The (Sc$_\text{Ga}$–Va$_\text{N}$) defect complex in wurtzite GaN (net spin 0 μB at charge +1 and 1 μB at charge 0) was studied in HISS (remark: such values missed their lab check), where its relaxation energy (charge +1, from the geometry of charge 0) equals 0.72 eV, its Huang Rhys factor (charge +1, from the geometry of charge 0) equals 21, its effective phonon energy (charge +1, along the +1/0 configuration coordinate) equals 30 meV, its relaxation energy (charge 0, from the geometry of charge +1) equals 0.70 eV, its Huang Rhys factor (charge 0, from the geometry of charge +1) equals 20 and its effective phonon energy (charge 0, along the +1/0 configuration coordinate) equals 30 meV.
A vacancy of Si in HfSiO4 (I41/amd) (net spin 1 μB at charge -3 and 0 μB at charge -4, in a metastable form at charge -4) was studied in HISS (remark: one charge is never the lowest (negative U); such values missed their lab check), where its relaxation energy (charge -3, from the geometry of charge -4) equals 1.78 eV, its Huang Rhys factor (charge -3, from the geometry of charge -4) equals 63, its effective phonon energy (charge -3, along the -3/-4 configuration coordinate) equals 25 meV, its relaxation energy (charge -4, from the geometry of charge -3) equals 1.80 eV, its Huang Rhys factor (charge -4, from the geometry of charge -3) equals 64 and its effective phonon energy (charge -4, along the -3/-4 configuration coordinate) equals 25 meV.